Computed values

Q: What does r2SCAN give for a CuZrLa(1 0 0) slab (Cmcm) (t_film = 10.1 Å)?
A: The average DOS within approximately ±0.2 eV of the Fermi level is 1.066 states/eV per atom.

Task: estimate the rev-vdW-DF2 result for a V₂Sc(1 0 0) slab (I4/mmm) (t_film = 7.9 Å).
Answer: average DOS within approximately ±0.2 eV of the Fermi level 1.409 states/eV per atom

Q: What does optB88-vdW give for a Nb₃Si₂(1 0 0) slab (P4/mbm) (t_film = 10.1 Å)?
A: The average DOS within approximately ±0.2 eV of the Fermi level is 0.730 states/eV per atom.

Task: estimate the rev-vdW-DF2 result for a (0001) slab of SnGa₂Mn₂ (ca. 15 Å thick, in the ordered crystal's own setting).
Answer: average DOS within approximately ±0.2 eV of the Fermi level 0.704 states/eV per atom, spin polarisation of the electronic states near the Fermi level -31.69 % and maximum site-projected spin moment 2.564 μB

Task: estimate the HSE06 result for a CuAg₄La₅(1 1 0) slab (P4/mmm) (t_film = 7.8 Å).
Answer: average DOS within approximately ±0.2 eV of the Fermi level 0.789 states/eV per atom

Task: estimate the HSE06 result for a NbTi₄CN₄(1 1 0) slab (I4/mmm) (t_film = 8.5 Å).
Answer: average DOS within approximately ±0.2 eV of the Fermi level 0.295 states/eV per atom

Task: estimate the WC result for a La₅NS₄(1 1 0) slab (I4/mmm) (t_film = 8.6 Å).
Answer: average DOS within approximately ±0.2 eV of the Fermi level 0.363 states/eV per atom

Task: estimate the r2SCAN result for a Mo₃ZrC₂N₂(0 1 0) slab (C2/m) (t_film = 5.9 Å).
Answer: average DOS within approximately ±0.2 eV of the Fermi level 0.551 states/eV per atom

Task: estimate the HSE06 result for an In₄Ag₂PdLa(101̄0) slab (R3̄m) (t_film = 6.7 Å).
Answer: average DOS within approximately ±0.2 eV of the Fermi level 0.431 states/eV per atom

Task: estimate the MS0 result for Sn₂Se₃ (P3̄m1).
Answer: average DOS within approximately ±0.2 eV of the Fermi level 0.343 states/eV per atom

Q: What does HLE17 give for a PdPt(112̄0) slab (P6̄m2) (t_film = 4.1 Å) (remark: doubtful)?
A: The average DOS within approximately ±0.2 eV of the Fermi level is 2.222 states/eV per atom.

Task: estimate the r2SCAN+D3(BJ) result for a freestanding sheet of ZrHf₃S₄Te₄ (Pm) (2L).
Answer: average DOS within approximately ±0.2 eV of the Fermi level 0.107 states/eV per atom

Q: What does r2SCAN+rVV10 give for a Mg₂Si(101̄0) slab (P6̄2m) (t_film = 12.2 Å)?
A: The average DOS within approximately ±0.2 eV of the Fermi level is 0.224 states/eV per atom.

Q: What does r2SCAN+SOC give for Hf2NbWC4 (C2/m)?
A: The average DOS within approximately ±0.2 eV of the Fermi level is 0.315 states/eV per atom.

Q: What does rMS-RPBEl give for a FePdOTe(1 0 0) slab (P4/nmm) (t_film = 7.7 Å)?
A: The average DOS within approximately ±0.2 eV of the Fermi level is 0.590 states/eV per atom, the spin polarisation of the electronic states near the Fermi level is -19.61 % and the maximum site-projected spin moment is 3.236 μB.

Task: estimate the MVS result for Ga₂Mo₂Ti (P4/mbm).
Answer: average DOS within approximately ±0.2 eV of the Fermi level 0.341 states/eV per atom

Task: estimate the HSE06 result for an Au₃Sc(1 0 0) slab (Pmmn) (t_film = 4.8 Å).
Answer: average DOS within approximately ±0.2 eV of the Fermi level 0.285 states/eV per atom

Task: estimate the r2SCAN+SOC result for TaAsTe (Immm).
Answer: average DOS within approximately ±0.2 eV of the Fermi level 0.477 states/eV per atom

Task: estimate the vdW-DF-cx result for a freestanding sheet of AgP₂F₁₂ (P1̄) (thickness 1 layer) (remark: doubtful: the average over energy may be far from the value at the Fermi level itself, and can even change the other way).
Answer: average DOS within approximately ±0.2 eV of the Fermi level 0.379 states/eV per atom

Q: What does LDA give for a Sn₄Co(0 1 0) slab (Ccce) (t_film = 17.2 Å) (remark: doubtful)?
A: The average DOS within approximately ±0.2 eV of the Fermi level is 0.400 states/eV per atom.

Q: What does PBEsol give for the (11-20) surface of YCuSi (P-6m2) (12.2 Å film)?
A: The average DOS within approximately ±0.2 eV of the Fermi level is 0.603 states/eV per atom.

Q: What does PBEsol+D3(BJ) give for InZnBa₂ (Fm3̄m)?
A: The average DOS within approximately ±0.2 eV of the Fermi level is 0.773 states/eV per atom and the mean carrier speed at the Fermi energy is 4.679 10⁵ m/s.

Task: estimate the HSE06 result for the (100) surface of Ta8Pd (I4/mmm) (19.3 Å film).
Answer: average DOS within approximately ±0.2 eV of the Fermi level 0.678 states/eV per atom

Q: What does HSE06 give for a NiRu₃(112̄0) slab (P6̄m2) (t_film = 4.0 Å)?
A: The average DOS within approximately ±0.2 eV of the Fermi level is 0.712 states/eV per atom.

Q: What does r2SCAN+D3(BJ)-ATM give for a Pd₄Mo(101̄1) slab (R3̄m) (t_film = 9.5 Å) (remark: doubtful)?
A: The average DOS within approximately ±0.2 eV of the Fermi level is 1.242 states/eV per atom.

Q: What does HSE12s give for a GaCuNiLa(112̄0) slab (R3m) (t_film = 6.3 Å)?
A: The average DOS within approximately ±0.2 eV of the Fermi level is 0.645 states/eV per atom.

Q: What does BEEF-vdW give for a NiPdCo₄(112̄0) slab (P6̄m2) (t_film = 6.3 Å)?
A: The average DOS within approximately ±0.2 eV of the Fermi level is 1.076 states/eV per atom, the spin polarisation of the electronic states near the Fermi level is -73.19 % and the maximum site-projected spin moment is 1.923 μB.

Task: estimate the PBEsol result for an Y₂CaAs₂(1 0 0) slab (P4/mbm) (t_film = 7.8 Å).
Answer: average DOS within approximately ±0.2 eV of the Fermi level 0.608 states/eV per atom

Q: What does r2SCAN give for a Rh₂Ta(0 0 1) slab (I4₁/amd) (t_film = 17.9 Å)?
A: The average DOS within approximately ±0.2 eV of the Fermi level is 0.522 states/eV per atom.

Q: What does LDA give for the (110) surface of Pd2Au2Ag3 (C2/m) (7.3 Å film)?
A: The average DOS within approximately ±0.2 eV of the Fermi level is 0.377 states/eV per atom.

Q: What does r2SCAN+SOC give for a hexagonal YSi₂(101̄1) slab (t_film = 13.1 Å)?
A: The average DOS within approximately ±0.2 eV of the Fermi level is 0.501 states/eV per atom.

Task: estimate the HSE06 result for an Ag₃MgCa₂(101̄0) slab (P3̄m1) (t_film = 4.3 Å).
Answer: average DOS within approximately ±0.2 eV of the Fermi level 0.369 states/eV per atom